Simulation summary

With r2SCAN+rVV10, we obtain for K$_4$U$_3$S$_{10}$ (I4mm) a spin polarisation of current of 98 %. Calculations on KThPt$_2$Sb$_2$ (P-3m1) with r2SCAN+rVV10 yield a mean Bader basin volume (K) of 22.3 Å³, a mean Bader basin volume (Th) of 21.3 Å³, a mean Bader basin volume (Pt) of 28.1 Å³ and a mean Bader basin volume (Sb) of 32.3 Å³. Calculations on HgAl2Te3Se (P1) with r2SCAN+rVV10 shifted to the HSE06 gap yield a refractive index at 589 nm (at 49° from a) of 3.13, a refractive index at 589 nm (at 18° from c) of 3.15 and a refractive index at 589 nm (at 45° from a) of 3.42. Calculations on SrIn$_3$ (Cmcm) with DFT (r2SCAN) yield a plasma frequency of 4.16 eV, a rms Fermi velocity of 7.28 ×10⁵ m/s, a resistivity times mean free path of 22.3 ×10⁻¹⁶ Ω m², a lowest plasma frequency of 3.67 eV, a highest plasma frequency of 4.39 eV and a resistivity times mean free path along best axis of 20.3 ×10⁻¹⁶ Ω m². With DFT (r2SCAN), we obtain for Pd$_5$CuGe (C2/c) an electrons per atom (filled shells, Pd 4d) of 9.4, a band centre from the Fermi level (filled shells, Pd 4d) of -2.73 eV, an electrons per atom (filled shells, Cu 3d) of 9.8, a band centre from the Fermi level (filled shells, Cu 3d) of -2.33 eV, an electrons per atom (filled shells, Ge 4s) of 1.3 and a band centre from the Fermi level (filled shells, Ge 4s) of -9.75 eV. With DFT (r2SCAN), we obtain for PrNiC2 (Amm2) an energy of formation of -0.3 eV/atom. With r2SCAN+rVV10, we obtain for Ba$_3$GeS$_5$ (Pnma) an electrons per atom (filled shells, Ba 5p) of 6.0, a band centre from the valence band top (filled shells, Ba 5p) of -12.21 eV, an electrons per atom (filled shells, Ge 4s) of 1.1, a band centre from the valence band top (filled shells, Ge 4s) of -10.64 eV, an electrons per atom (filled shells, Ge 4p) of 2.3 and an electrons per atom (filled shells, S 3p) of 5.1. With r2SCAN+rVV10, we obtain for C$_5$H$_6$N$_4$O$_3$ (P2$_1$/c) a hole mass (along c) of 1.8 m_e.